## trigonal CsTiO$_6$Cl (#149)
PBEsol results
incompressibility: 62 GPa

## monoclinic K$_6$Au$_2$IBr$_3$ (#5)
r2SCAN+D4 results
calculated E$_g$^dir: 3.754 eV